With transition-state theory on rev-vdW-DF2 on r²SCAN+rVV10 geometries, we obtain for one CO molecule in densified non-crystalline SiO₂ (remark: not checked against measurements; the glass is a bond-switching model; uncertain by an order of magnitude or more; a real film may be far more permeable) a log10 of the permeation coefficient in mol/(m·s·Pa) (low-pressure limit, 25 °C, median of 5 cells) of -50.6, a log10 of the permeation coefficient in mol/(m·s·Pa) (low-pressure limit, 200 °C, median of 5 cells) of -37.8, a log10 of the permeation coefficient in mol/(m·s·Pa) (low-pressure limit, 400 °C, median of 5 cells) of -31.3 and a log10 of the permeation coefficient in mol/(m·s·Pa) (low-pressure limit, 900 °C, median of 5 cells) of -24.5.